DFT results

PBEsol on HSE06 geometries gives an yttrium–vacancy defect pair (Y$_{Hf}$–V$_{O}$) in hafnia (HfO$_2$) (Pca2$_1$) (charge +2, spin 1/2, on the O site with 3 Hf at a mean 2.10 Å, about C1 symmetry, nucleus: O with 3 Hf at 2.03 to 2.18 Å, 4.95 Å from the atom with the most spin) (remark: the electron may be partly the host's own) an isotropic ¹⁷O hyperfine coupling a of -3.02 MHz, an axial ¹⁷O hyperfine coupling b (A∥ = a + 2b) of -6.87 MHz, a quadrupole coupling eQVzz/h of ¹⁷O of 1.48 MHz and a net spin on the atom (in its Voronoi cell) of 0.043 electrons.
DFT-PBEsol predicts that the band of the rock of CH3 bonded to Si (the highest in wavenumber of 3 such; 3 modes per cell) at the reacting site before the step O-SiMe3* + Sn(NMe2)4 → O-Sn(NMe2)3* + SiMe3(NMe2) (earlier: SiMe3(NMe2) binds at O-H and loses NMe2 as HNMe2) on α-cristobalite SiO$_2$(101) slab bearing 4.9 single silanols (≡Si-OH) per square nanometer of surface (1.6 nm² supercell) (remark: not checked against measurements) has an infrared intensity (per cell, field normal to the surface) of 37 km/mol.
DFT-r2SCAN predicts that a Zn atom (with a share of the trapped electrons; neighbours O at 1.97, 2.00 and 2.07 Å; nearest metal Zn at 2.51 Å; 1.81 Å from the defect) at an O vacancy (charge 0; the missing O was bonded to 4 Zn; nearest metals Zn at 1.6 Å, Zn at 1.8 Å, Zn at 1.8 Å, Zn at 2.2 Å and Zn at 2.7 Å) in amorphous In-Zn-O with In:Zn = 1:5 (remark: a learned potential made the glass; it may ionize in a larger cell) has a gain of s electrons in the atom's sphere (relative to the same atom without the defect) of 0.06.
r2SCAN ΔSCF on r2SCAN+rVV10 geometries predicts that an Al atom (in C6H19AlN3; bonded to 3 N, and to O of the surface) of reacted Al(NMe2)3 (turned into C6H19AlN3 (with H from the slab, on O)) on Si(100)-(2×1), with one OH and one H on each dimer, and every OH on the same side of the row (coverage 0.85 per nm²) (remark: not checked against measurements; the surface is metastable, as it has a lower form; other products may be lower) has a core-level Al 2p3/2 binding-energy shift (relative to Al bonded to 3 N in gaseous Al(NMe2)3) of -0.68 eV, an initial-state part of the Al 2p3/2 shift (relative to Al bonded to 3 N in gaseous Al(NMe2)3) of 0.43 eV and a final-state (screening) part of the Al 2p3/2 shift (relative to Al bonded to 3 N in gaseous Al(NMe2)3) of -1.11 eV.
DFT-r2SCAN gives a Zn atom (bonded to 4 O; 3.88 Å from the defect) at interstitial H (charge -1; as H on metal; nearest metals In at 1.9 Å, In at 2.0 Å, In at 2.2 Å, In at 3.0 Å and Zn at 3.3 Å) in amorphous In-Zn-O with In:Zn = 2:1 (remark: such values missed their lab check; a learned potential made the glass; usually not the lowest form at this charge; includes a lasting rearrangement of the glass) a quadrupole coupling C_Q of ⁶⁷Zn of 32.3 MHz and a field-gradient asymmetry η of 0.72.
ωB97M-V//r2SCAN+rVV10 predicts that C$_2$H$_6$ adsorbed on the clean La$_2$O$_3$(0001) surface of the hexagonal phase (molecular adsorbate, areal density 0.83 nm⁻²) has an adsorption energy (negative if bound) of -0.30 eV.
DFT-HSE06 predicts that an arsenic dopant on a zinc site in inverse spinel zinc orthostannate (P4$_1$22) (at the 4a Wyckoff position with 6 O nearest neighbours, average distance 2.13 Å) (remark: the host's gap may be too narrow) has a transition level above valence band (+3/+1) of 2.20 eV and a transition level below conduction band (+3/+1) of 1.11 eV.
r2SCAN-D4//ωB97X-D3(BJ) gives the gas-phase protolysis Mo(CH2CHCH2)Cp(CO)2 + (CH3)3CNH2 → Mo((CH3)3CNH)Cp(CO)2 + CH3CHCH2 (remark: the same calculation in ωB97M-V missed its lab check on transition metals' reaction enthalpies) a reaction enthalpy at 298 K of 37.4 kJ/mol.
r2SCAN on HSE06 geometries gives a nickel dopant on an aluminum site in aluminum nitride (AlN) (charge +1, spin 1, about C3v symmetry, nucleus: Al with 4 N at 1.87 to 1.94 Å, 3.13 Å from the atom with the most spin, mean of 3 alike) (remark: may be spin-contaminated; the isotropic part lacks core polarization) an isotropic ²⁷Al hyperfine coupling a of 4.80 MHz and an axial ²⁷Al hyperfine coupling b (A∥ = a + 2b) of 0.56 MHz.
PBEsol ΔSCF on r2SCAN+rVV10 geometries gives a C atom (bonded to H and 2 C; one of 4 alike) of intact adsorbed benzotriazole on bare α-Al2O3(0001) (coverage 0.73 per nm²) (remark: not checked against measurements; less sure, as electrons probably drifted into a level that the hole pulls down) a core-level C 1s binding-energy shift (relative to C bonded to H and 2 C in gaseous benzotriazole, a mean over 4 such atoms) of -0.44 eV.
PBEsol (partly with r2SCAN force constants) + T-matrix and Boltzmann transport predicts that nickel on a lattice site in germanium (Ge) (neutral charge state) (remark: the same calculation in r2SCAN missed its lab check; rough, as its electronic state depends on the k-points; the host's gap nearly or wholly closes in this functional; rough, as an atom is too loosely held to be harmonic; the force constants are rough) has a lattice thermal conductivity at 300 K (1e17 defects/cm³) of 48.7 W/(m K), a lattice thermal conductivity at 300 K (1e18 defects/cm³) of 44.3 W/(m K), a lattice thermal conductivity at 300 K (1e19 defects/cm³) of 33.7 W/(m K), a lattice thermal conductivity at 300 K (1e20 defects/cm³) of 16.5 W/(m K) and a lattice thermal conductivity at 300 K (1e21 defects/cm³) of 4.73 W/(m K).
PBEsol ΔSCF on HSE06 geometries predicts that an Al atom (bonded to 5 O at 1.84 to 1.98 Å; 3.0 Å from the defect's centre; 1.7 Å into the amorphous Al2O3 from the interface at the Si face (0001) of 4H-SiC) at interstitial H (charge +1; 1.2 Å into the amorphous Al2O3 from the interface at the Si face (0001) of 4H-SiC) in a stack of 4H-SiC(0001) with an overlayer of Al$_2$O$_3$ (remark: atoms' shifts narrowly missed their lab check; one small model of the interface; the frozen core made Al's shifts 12% off in test molecules) has a core-level Al 2p binding-energy shift (relative to the same atom without the defect) of 0.18 eV, an initial-state part of the Al 2p shift (relative to the same atom without the defect) of 0.19 eV and a final-state (screening) part of the Al 2p shift (relative to the same atom without the defect) of -0.01 eV.
rev-vdW-DF2 predicts that an adlayer of NH$_2$ on the Al termination of Ni$_2$Al$_3$(10-11) (1.21 nm² surface supercell) (remark: not checked against measurements; the surface itself rearranges) has a mean formation energy per adsorbate (10.8 per nm², against NH3(g) and H2(g)) of -0.96 eV, a mean formation energy per adsorbate (11.6 per nm², against NH3(g) and H2(g)) of -0.87 eV and a mean formation energy per adsorbate (13.2 per nm², against NH3(g) and H2(g)) of -0.72 eV.
r2SCAN+rVV10//rev-vdW-DF2 gives MoF$_5$ on Zn/Mo(110) at an Zn precoverage of 14.3 atoms/nm² (1.12 nm² surface supercell) (remark: the same calculation in rev-vdW-DF2 missed its lab check on clean surfaces; an adsorbed state may be short-lived; it may split as it lands) a change in adsorption energy from the clean surface (positive if weaker) of 2.55 eV.
r2SCAN on HSE06 geometries gives a fluorine–lanthanum defect pair (F$_{O}$–La$_{Zr}$) in ordered Hf$_{0.5}$Zr$_{0.5}$O$_2$ (Pc) (polar orthorhombic phase, Hf and Zr in alternate (001) planes, charge -1, spin 1/2, on the O site with 1 Hf and 2 Zr at a mean 2.11 Å, about C1 symmetry, nucleus: O with 2 Hf at 2.13 to 2.19 Å and 2 Zr at 2.14 to 2.17 Å, 2.17 Å from the atom with the most spin) (remark: this charge is never the stable one; in a test radical the isotropic part was over 25% off the all-electron value) an isotropic ¹⁷O hyperfine coupling a of -6.70 MHz and an axial ¹⁷O hyperfine coupling b (A∥ = a + 2b) of -6.35 MHz.
r2SCAN+rVV10 + harmonic transition-state theory on rescaled rev-vdW-DF2 geometries and vibrations gives outward diffusion of N at the Si-terminated C49-TiSi2(021) surface (axes a < c < b, the most weakly bound atom of an adsorbed layer of 9.8 N atoms/nm² (8 per cell), with the others left on the surface, from its most stable site up to 2.37 Å deep to that on the surface) (remark: not checked against measurements; the real surface would probably be partly covered by its own adatoms; the layer reconstructs the surface, and other reconstructions may be lower; a whole plane shifted sideways, so it may depend on the slab's size; a lower route may have been missed; the highest saddle may be that of a move along the surface; rough, as the saddle is mainly a motion of other atoms) a log10 of the rate constant in s⁻¹ (200 °C) of 5.7, a log10 of the rate constant in s⁻¹ (300 °C) of 7.0 and a log10 of the rate constant in s⁻¹ (400 °C) of 7.9.
RPBE ΔSCF on r2SCAN+rVV10 geometries predicts that a C atom (bonded to H and 2 C, and to 3 Ru of the surface) of intact adsorbed HfCp2Me2 on bare Ru(0001) (coverage 0.99 per nm²) (remark: its lab check passed, but had no case like this; partly dissociated, with a bond stretched by over 18%) has a core-level C 1s binding energy (from the Fermi level, calibrated to one measured line) of 284.89 eV.
HSE06 + one-dimensional multiphonon theory predicts that a chromium dopant on a titanium site in anatase (titania) (overall spin moment 1 μB when the defect charge is +3, 2 μB when it is +2) (remark: the same atoms are lower as another defect; the spin is unsure; the carrier changes its orbital on the way; from an extrapolated curve; other routes probably dominate; such values missed their lab check badly, and real capture can be far faster) has a direct multiphonon capture cross-section at 300 K (electron capture at charge +3) of 9.6e-23 cm², a direct multiphonon capture cross-section at 150 K (electron capture at charge +3) of 1.8e-23 cm², a direct multiphonon capture cross-section at 450 K (electron capture at charge +3) of 6.7e-22 cm², a direct multiphonon capture coefficient at 300 K (electron capture at charge +3) of 1.2e-15 cm³/s and an activation energy of the capture cross-section near 300 K (electron capture at charge +3) of 0.10 eV.
RPBE gives a Sn monomer on Ta(110) (remark: the same calculation in r2SCAN+rVV10 missed its lab check on metal adatoms) an adsorption energy from the free atom (negative if bound) of -3.636 eV.
rev-vdW-DF2 gives HCOOH adsorbed on Ir(211) precovered with 1.8 CH2CHCH2 per nm² (1.09 nm² cell) (remark: this method missed its lab check on clean surfaces) an adsorption energy (negative if bound) of -1.10 eV and a change in adsorption energy from the clean surface (positive if weaker) of 0.02 eV.
PBEsol on r2SCAN geometries gives vacancy-mediated migration of vanadium in AlIr (Pm-3m) (on the Ir sublattice, in a pair with one Ir vacancy) (remark: not checked against measurements) a solute-vacancy binding energy (positive if they attract) of 0.04 eV.
DFT-r2SCAN gives a boron–boron defect pair (B$_{Ga}$–B$_{Ga}$) in gallium(III) nitride (GaN) (charge +1, C1 symmetry, local vibrational mode: the 13th highest of 13 found about its light atoms, mostly of atoms other than the defect's B and B, in a phonon gap) (remark: further local modes may be missing) a share of the mode's kinetic energy (on an N 1.60 Å from the defect's B) of 0.54, a share of the mode's kinetic energy (on the defect's B with the longer distance to its nearest N) of 0.09, a share of the mode's kinetic energy (on an N 1.65 Å from the defect's B) of 0.09 and a share of the mode's kinetic energy (on a nearby Ga) of 0.07.
HSE06 on r2SCAN geometries gives an O atom (bonded to 2 In and 1 Ga at 1.86 to 2.12 Å) in amorphous In-Ga oxide (In:Ga = 1:2) (defect-free, quenched sample 6) (remark: such values missed their lab check; a learned potential made the glass) a quadrupole coupling C_Q of ¹⁷O of 5.70 MHz.
DFT-r2SCAN predicts that an O atom (bonded to 2 In and 2 Zn; 3.20 Å from the defect) at interstitial H (charge -1; as a hydroxyl; nearest metals Zn at 2.5 Å, In at 2.6 Å, In at 2.6 Å, Ga at 2.6 Å and In at 2.9 Å) in amorphous In-Ga-Zn oxide (In:Ga:Zn = 3:1:1) (remark: not checked against measurements; a learned potential made the glass; metals trap two of the electrons, and in HSE06 such forms are almost never as stable as charge +1; includes a lasting rearrangement of the glass; without the cell's charged background, about 0.2 eV higher per unit of positive charge; with the core hole its sign may differ) has an initial-state O 1s binding-energy shift (relative to its element's mean in the defect-free film) of 0.17 eV and an initial-state O 1s binding-energy shift (relative to the same atom without the defect) of 0.11 eV.